First-principles data

At the rev-vdW-DF2//r2SCAN+rVV10 level, the reaction SiH3* + H* → SiH2* + H2(g) (elimination from an adsorbed fragment; the group's H leaves with the other site's H) at the two atoms of one dimer (Si-SiH3 and Si-H) on H/Si(001)-(2×1), H-covered everywhere but the reaction site (2.36 nm² supercell) (remark: not checked against measurements) shows an activation energy of 2.60 eV and an overall activation energy, largest rise from any state to a later one, with desorption included of 2.64 eV.
At the ωB97M-V//r2SCAN+rVV10 level, the reaction SiH3* → SiH2* + H* (decomposition of an adsorbed fragment; the group's H moves to a surface C atom that is bonded to its site) at two bonded surface atoms (Si-SiH3 and bare C) on otherwise H-covered 4H-SiC(11-20) (1.07 nm² cell) (remark: r2SCAN+rVV10 missed its lab check on barriers) shows an activation energy of 1.29 eV and a reverse activation energy of 1.92 eV.
According to ωB97M-V//r2SCAN+rVV10, the reaction Hf(OtBu)4 → Hf(OtBu)3* + OtBu* (Hf(OtBu)4 = tetrakis(tert-butoxo)hafnium) on hydroxylated (-111) surface of monoclinic ZrO2, with 4.5 bridging OH groups per nm² (surface cell area 1.33 nm²) (remark: r2SCAN+rVV10 missed its lab check on barriers; a lower path may exist; crowded by its periodic images; includes a rearrangement of the surface; the saddle may be that of another motion) has an energy barrier with respect to the adsorbed state of 1.05 eV.
According to rev-vdW-DF2//r2SCAN+rVV10, the reaction aniline → NHPh* + H* (dissociative adsorption) on clean Mo(110) (1.12 nm² supercell) (remark: r2SCAN+rVV10 missed its lab check on barriers) has an activation energy with respect to the adsorbed reactant of 0.90 eV, a saddle-point energy relative to the separated reactants of -2.26 eV and a reverse activation energy of 0.89 eV.
According to r2SCAN+rVV10, the etch step (*N)2SiF2 + H2(g) → (*N)SiHF2 + *NH (H2 breaking the Si-N back bond; once the site has reacted with 1 HF; the site also has a dative bond to *NH2) on (0001) surface of β-Si3N4 with 6.0 NH2 nm⁻² and 6.0 NH nm⁻² (1.50 nm² supercell) (remark: this method missed its lab check on barriers) has a reaction barrier with respect to the adsorbed reactant of 1.70 eV and a transition-state energy vs. reactants at infinite separation of 1.61 eV.
At the r2SCAN+rVV10 level, the etch step (*Ge)GeI3 → *GeI + GeI2(g) (GeI2 leaving) on (111) surface of germanium with every outermost atom terminated by a single hydrogen atom (cell area 1.25 nm²) (remark: this method missed its lab check on barriers) shows an activation energy of 0.93 eV, a reverse barrier height measured from the adsorbed product state of 0.58 eV and an overall activation energy (maximum energy rise from any state to any later state, desorption included) of 0.96 eV.
At the HSE06-D3(BJ)//r2SCAN+rVV10 level, the etch step (*O)SiF3 + H(g) → *OH + SiF3(g) (H• breaking the last Si-O back bond, from the O side; once the site has reacted with 2 HF) on α-cristobalite SiO2(101) surface with a coverage of 4.9 F/nm² (cell area 1.63 nm²) (remark: this method missed its lab check on barriers; a lower path may exist; semilocal DFT tends to lower or remove radicals' barriers) shows a reaction barrier measured from the adsorbed initial state of 1.63 eV, a relative TS energy (separated reactants = 0) of 1.62 eV, a reverse barrier height measured from the adsorbed product state of 1.17 eV and an overall activation energy (maximum energy rise from any state to any later state, desorption included) of 1.63 eV.
According to rev-vdW-DF2//r2SCAN+rVV10, the reaction Br* + H* → HBr(g) (recombinative desorption) at the two atoms of one dimer (Ge-Br and Ge-H) on otherwise bare Si(001)-(2×1) (2.36 nm² supercell) (remark: r2SCAN+rVV10 missed its lab check on barriers; no saddle was found) has an activation energy of 1.84 eV.